Computed values

Q: What does ωB97M-V//r2SCAN+rVV10 give for the reaction O-H* + RuO4 → O-RuO3(OH)* at a full inhibitor layer of CF3COOH (bound by CF3COOH + OH* → C2O2F3* + H2O; 3.4 per nm²), less one molecule per cell, on a-SiO2 with a surface OH coverage of 4.1 per nm² (1.45 nm² cell) (remark: not checked against measurements; one patch of a glass that a learned potential made; the slab has a lower form)?
A: The transition-state level, with the zero of energy at the separated reactants is 0.99 eV, the Ea from the adsorbed state is 1.47 eV and the increase in TS energy caused by the inhibitor, relative to the uninhibited surface, each at its best site is 0.03 eV.

Q: What does rev-vdW-DF2 give for atomic C adsorbed on Ni/Si-terminated NiSi(010) (axes b < a < c)?
A: The d_min(C–Si), adsorbate C to surface Si is 1.81 Å and the d_min(C–Ni), adsorbate C to surface Ni is 1.94 Å.

Task: estimate the r2SCAN+rVV10 result for an unsupported 8-cation-layer Hf0.5Zr0.5O2 (100) slab cleaved from the tetragonal P42/nmc phase (indexed on a 3.6 × 3.6 × 5.2 Å cell, Hf and Zr in alternate planes, at -1.5% biaxial strain, bare) (remark: not checked against measurements).
Answer: bulk stress σxx at the same strain (x along the 5.10 Å in-plane cell edge, tension positive) -5.65 GPa, transverse in-plane stress in an equally strained bulk crystal (⊥ to the cell's 5.10 Å side, tension taken as positive) -4.36 GPa and absolute in-plane shear stress of the equally strained bulk along the 5.10 Å lattice vector 0.04 GPa

Q: What does HSE06-D3(BJ)//r2SCAN+rVV10 give for the reaction Ti* + 4 CF3COOH(g) → Ti vacancy holding 4 H + Ti(CF3COO)4(g) at a top Ti atom (originally bonded to 5 O) on TiO2 (rutile, P4₂/mnm, clean (110) surface) (1.15 nm² cell) (remark: r2SCAN+rVV10 missed its lab check on which materials etch; sensitive to the slab's thickness)?
A: The ΔE_rxn per atom removed (overall reaction) is -0.37 eV.

Q: What does RPBE//rev-vdW-DF2 give for TiP2 (Pnma) (remark: not checked against measurements)?
A: The heat of formation at 298 K from solid titanium and black phosphorus, with harmonic phonons is -0.811 eV/atom.

Task: estimate the r2SCAN ΔSCF result for a Zn atom (neighbours O at 1.89, 2.06, 2.07, 2.07 and 2.31 Å; nearest metal In at 2.98 Å; 3.09 Å from the defect) at interstitial H (charge +1; as a hydroxyl; nearest metals Zn at 2.3 Å, In at 2.5 Å, Zn at 2.6 Å, Ga at 2.6 Å and Zn at 2.8 Å) in InGaZnO4 with an amorphous structure (remark: not checked against measurements; a learned potential made the glass; without the cell's charged background, about 0.2 eV higher per unit of positive charge).
Answer: Zn 2p chemical shift in binding energy, referenced to the average of all Zn sites in the defect-free film 0.41 eV

Task: estimate the HSE06 (partly with r2SCAN force constants) + T-matrix and Boltzmann transport result for F_i in B4 ZnO (charge -1, no free-carrier scattering, 1e20 defects/cm³) (remark: the same calculation in r2SCAN missed its lab check on dopants that give free carriers; the defect's scattering is probably a little low; the longest shear waves are probably too slow).
Answer: average rate of phonon scattering by defects at 0.5 THz from bond-stiffness changes alone 0.027 ns⁻¹ and average rate of phonon scattering by defects at 1 THz from bond-stiffness changes alone 0.38 ns⁻¹

Q: What does optB88-vdW//rev-vdW-DF2 give for Ti(cyclo[CCHCHCHCH])(N(CH3)2)3 adsorbed on Si-terminated TiSi(210) (axes b < c < a) (remark: the same calculation in rev-vdW-DF2 missed its lab check)?
A: The formation energy referenced to solid Ti and gas-phase CH4, NH3 and H2 is 6.94 eV.